First-principles data

## Mg2Pd3Sn3 [P63/mcm, No. 193], Pb on the Mg site, sublattice concentration 1/8
r2SCAN results
lattice parameter a: 7.994 Å
lattice parameter c: 5.793 Å
mean dopant–neighbour distance over the 14 closest atoms: 3.127 Å
ΔV_atom/V_atom: 2.036 %

## CoNi3 [P4/mmm, No. 123], (1 1 0) surface plane, 6.9 Å slab
vdW-DF2 results
remark: doubtful: it includes the strain energy of another functional's geometry
surface energy: 2.01 J m-2

## C15 Laves phase TaV2, Zr on the vanadium site, sublattice concentration 1/16
SG4 results
electronic DOS in a window of about ±0.4 eV centered on the Fermi energy: 1.183 states/eV per atom

## HfZrO2 [P321]
SCAN+rVV10 results
ΔEf: -2.98 eV atom⁻¹

## ordered Mg0.75Zn0.25Ge0.5Si0.5O3 [P1, No. 1]
HSE06@PBE results
theoretical bandgap energy: 5.09 eV

## In2HfO5 [Cmcm, No. 63], (0 0 1) surface plane, 10.7 Å slab
HSE06 results
theoretical smallest direct gap: 3.567 eV

## Nb8Mn [I4/mmm], (100) surface, 4.8 Å film
HSE06 results
theoretical bandgap energy: 0.00 eV

## NdO2 [C2/m], (010) surface, 8.0 Å film
r2SCAN results
surface energy: 1.02 J m-2

## Pb4Cd3SnSe8 [Pm, No. 6], neutral Li interstitial, 32-atom simulation cell, with respect to the elemental phases
r2SCAN results
E_form: -0.37 eV

## PbGaBO4 [Pnma, No. 62], neutral Ga-site vacancy, 28-atom host supercell
PBEsol results
net μ_spin per cell: 3.002 μ_B
largest local magnetic moment (spin contribution): 0.437 μ_B

## AuCu4 [Immm, No. 71], neutral Cu-site vacancy (next to 1 Au and 11 Cu), Cu-rich environment, 35 atoms per supercell
optB88-vdW results
remark: doubtful: it includes the strain energy of another functional's geometry
E_form: 0.80 eV

## FeAlF6 [P-31c], neutral Al interstitial, 48-atom cell
HSE06 results
theoretical widest band gap in the vicinity of the Fermi level: 2.617 eV
theoretical energy of the lowest unoccupied state relative to the highest occupied state: 0.037 eV
net μ_spin per cell: 27 μ_B
largest local magnetic moment (spin contribution): 4.304 μ_B

## VNiGe [P21/m, No. 11]
PET-OMat-S (machine-learned potential) results
remark: without LO-TO splitting
top zone-centre optical mode: 306 cm-1

## CoSb2-type RhP2
HSE06 results
theoretical smallest direct gap: 1.157 eV

## CaAl2Se4 [I422, No. 97], (1 0 0) surface plane, 14.9 Å slab
SCAN results
electron affinity (EA): 3.14 eV

## CuRh2Se4 [I41/amd, No. 141]
PBEsol results
electronic DOS in a window of about ±0.4 eV centered on the Fermi energy: 0.444 states/eV per atom

## RuPt4Pd3 [I4/mmm, No. 139], (1 0 0) surface plane, 9.7 Å slab
r2SCAN results
average nearest-neighbor distance: 2.698 Å
height difference between the highest and lowest nuclei in the film: 7.857 Å
separation of the closest pair of atoms: 2.644 Å

## CaTlSCl [R3m], sheet, 1 layer
r²SCAN+rVV10 results
direction-averaged hole mass mh (harmonic mean): 5.801 m0

## Ti2FePt [P4/mmm]
PBEsol results
ΔEf: -0.65 eV atom⁻¹

## Y3Sc4N7 [R-3m, No. 166], neutral Sc on the Y site (site 2 of 2), 42-atom host supercell
SCAN0 results
theoretical widest band gap in the vicinity of the Fermi level: 1.854 eV
theoretical energy of the lowest unoccupied state relative to the highest occupied state: 1.854 eV

## Zr2Co2Ga [C2/m, No. 12]
PBEsol results
remark: doubtful: it relaxed to a cell whose proportions differ from the given one's by over 8%
average volume per atom: 15.4 A^3/atom

## MgSc2Zn [P4/mmm], neutral Sc-on-Mg antisite, 32-atom cell
optPBE-vdW results
electronic DOS in a window of about ±0.4 eV centered on the Fermi energy: 1.107 states/eV per atom

## AuSn4Sb3 [Pmn21, No. 31]
PET-MAD-S 1.6 (machine-learned potential) results
isotropic shear modulus μ (Hill approximation): 8.03 GPa
aggregate Young's modulus Y (VRH): 22.54 GPa
Voigt-Reuss-Hill Poisson ratio ν_VRH: 0.404
longitudinal wave speed cL in a polycrystal: 2.857 km s⁻¹
shear sound speed (polycrystalline): 1.149 km s⁻¹
Debye temperature from elastic constants: 118.0 K

## Fe5WSi4, slab cut parallel to the (110) plane, thickness t ≈ 8 Å (ordered-cell indices)
PBEsol results
electronic DOS in a window of about ±0.2 eV centered on the Fermi energy: 0.845 states/eV per atom

## Rb2NaInF6 [Fm-3m, No. 225], neutral Rb interstitial, 30-atom simulation cell, with respect to the elemental phases
PBEsol results
E_form: 3.06 eV

## AuGa, slab cut parallel to the (10-10) plane, ca. 10 Å thick, outermost gallium exchanged for lead
HSEsol+SOC results
remark: doubtful
electronic DOS in a window of about ±0.2 eV centered on the Fermi energy: 0.313 states/eV per atom

## HfTaB4 [P6/mmm, No. 191], neutral Ta-site vacancy, 54-atom host supercell
r²SCAN+SOC results
electronic DOS in a window of about ±0.4 eV centered on the Fermi energy: 0.168 states/eV per atom

## Mg2BeCdS4 [R3m, No. 160], neutral Mg on the Be site (site 1 of 2), 64-atom simulation cell, with respect to the elemental phases
rev-vdW-DF2 results
remark: doubtful: it includes the strain energy of another functional's geometry
E_form: -1.33 eV

## ordered Sc2Mg0.5Cd0.5S4 [F-43m, No. 216]
r2SCAN results
ΔEf: -1.95 eV atom⁻¹

## Mn2Al5Ga [Pnnm]
MVS results
largest local magnetic moment (spin contribution): 1.274 μ_B

## C49 HfSi2 [Cmcm, No. 63], Pb on the Si site (next to 4 Hf and 4 Si), 12.5% Pb doping
HSE06 results
remark: doubtful: the k-mesh, or the interpolation on it, may be too coarse
electronic DOS in a window of about ±0.4 eV centered on the Fermi energy: 0.243 states/eV per atom

## NaAuC2 [P4/mmm]
HSE06 results
bulk modulus B0: 47 GPa